DFT results

According to r2SCAN, ZrGa2 in Cmmm (remark: metallic, and in good metals electrons carry most of the heat) has a Wiedemann–Franz estimate of κe at T = 300 K of 35 W m⁻¹ K⁻¹, a B/G of 1.54, a longitudinal speed of sound of 5.31 km/s, a transverse speed of sound of 3.13 km/s, an average sound speed v_avg of 3.47 km/s, a Debye temperature of 396 K and an amorphous limit of the lattice thermal conductivity of 0.95 W m⁻¹ K⁻¹.